DFT results

r2SCAN predicts that Al₄Sr₁₀Si₆O (space group Immm) has a D(EF) of 0.16 per eV per atom.
r2SCAN+rVV10 gives Cs2TiSe4 (space group C2/m) a me* (DOS) of 7.9 m₀, a 300 K effective density of conduction-band states NC of 5.5e+20 cm⁻³, an energy of the next conduction band above the lowest one of 0.00 eV, a hole effective mass mh* of 2.4 m₀, a valence-band density-of-states effective mass of 3.9 m₀ and a 300 K effective density of valence-band states NV of 1.9e+20 cm⁻³.
r2SCAN+rVV10 gives NpCsTeSe (space group R3m) a hole effective mass in the ab plane of 0.67 m₀.
r2SCAN gives WTi₄Ge₃ (space group I4/mcm) a calculated electronic band gap of 0.00 eV.
HSE06 gives Cs6Br2Cl3F (space group C2/m) a calculated electronic band gap of 5.80 eV.
r2SCAN gives Rh₂Co₃ (space group C2/m) an imaginary part of the interband dielectric function at 0.5 eV of 91, an imaginary part of the interband dielectric function at 0.75 eV of 57, an imaginary part of the interband dielectric function at 1 eV of 44, an imaginary part of the interband dielectric function at 1.25 eV of 40, an imaginary part of the interband dielectric function at 1.5 eV of 35 and an imaginary part of the interband dielectric function at 2 eV of 31.
r2SCAN+U gives PtFeLa₂O₆ (space group P-1) a ⟨μ_spin(Fe)⟩ including induced moments of 4 μB.
r2SCAN+rVV10 gives NbK₂BrCl₆ (space group P1) an effective mass of holes at an angle of 4° to [10−1] of 5.8 m₀ and an effective mass of holes at an angle of 21° to [101] of 33 m₀.
r2SCAN gives Ca4PdIn3 (space group P4/mmm) a R at λ = 450 nm of 47 %, a R at λ = 550 nm of 60 %, a R at λ = 633 nm of 69 % and a R at λ = 650 nm of 69 %.
r2SCAN gives Zn₉PdRu₂ (space group P4/mmm) an unscreened free-electron (Drude) plasma energy of 4.16 eV, an unscreened plasma energy (minimum over polarisation directions) of 3.83 eV, an energy of the lowest plasmon mode of 14.75 eV, a plasmonic FOM (−Re ε/Im ε) at 633 nm of 0.19, a solar absorptivity of the opaque material of 41 % and a visible light transmission (VLT) through a 10 nm film of 33 %.
r2SCAN predicts that RaSeO₃ (space group P2₁/m) has a formation energy relative to the convex hull of 0.0 meV atom⁻¹, an atomisation energy per atom of 4.52 eV per atom, a mass density of 6.25 g/cc and a ΔHf (incl. SOC) of -2.009 eV per atom.
r2SCAN+U+rVV10 gives VAgTl₂Cl₆ (space group C2/m) an effective mass of electrons along the crystallographic b axis of 3.7 m₀ and an electron effective mass along a direction 12° from [101] of 38 m₀.
r2SCAN predicts that PtNiW (space group Imm2) has a ⟨ε2^inter⟩ (800–2500 nm) of 34.
r2SCAN predicts that Ba₃Te₂O₉ (space group P6₃/mmc) has a principal component of the electric field gradient at the tellurium site of 8.46 ×10²¹ V/m² and a tellurium electric field gradient (EFG) asymmetry parameter of 0.00.
r2SCAN+rVV10 predicts that C₁₁H₁₆N₂O₄S (space group P2₁) has an energy spacing of the two uppermost valence bands of 0.24 eV.
r2SCAN predicts that Al₁₂Au₇La₂ (space group P-3) has a Fermi-level density of states g(EF) in the presence of SOC of 0.32 per eV per atom.